Computed values

Compound & Space group & System & Theory & Remark & Isotropic ¹⁷⁷Hf hyperfine coupling a [MHz] & Axial ¹⁷⁷Hf hyperfine coupling b (A∥ = a + 2b) [MHz] \\
\hline
HfO$_{2}$ & Pca2$_{1}$, no. 29 & N$_{O}$, charge +2, spin 1/2, on the O site with 3 Hf at a mean 2.10 Å, about C1 symmetry, nucleus: Hf with 6 O at 2.05 to 2.20 Å and 1 N at 2.20 Å, 2.2 Å from the atom with the most spin & HSE06 & the electron may be partly the host's own; the isotropic part lacks core polarization & -13.9 & -0.23 \\
ZrHfO$_{4}$ & Pc, no. 7 & H$_{i}$–V$_{O}$, polar orthorhombic phase, Hf and Zr in alternate (001) planes, charge -2, spin 1/2, on the O site with 1 Hf and 2 Zr at a mean 2.11 Å, about C1 symmetry, nucleus: Hf with 1 H at 2.02 Å and 6 O at 2.03 to 2.19 Å, 3.7 Å from the atom with the most spin & HSE06 & hardly checked against measurements for such a metal; the isotropic part lacks core polarization & 16.0 & 1.47 \\